DFT results

SrMgH4 (Cmc21) by r²SCAN => largest eigenvalue of κ_lat (r2SCAN, phonon BTE, T = 300 K) 5.32 W/(m·K)
Mo2S3 (P21/m) by r²SCAN => calculated electronic band gap 0.00 eV
Ta3S2 (Aem2, no. 39) by r²SCAN => daylight transmittance at a film thickness of 200 nm 0.00 %, quasi-static Q_LSPR (−ε1/ε2) at 555 nm 0.00, optical reflectance for 555 nm light 50 %, ΔR between polarizations at 555 nm 5 points
TlAsO2 (Cc, no. 9) by r2SCAN+rVV10 => energy cost of exfoliation per unit area (ΔE_exf) 20.2 meV Å⁻²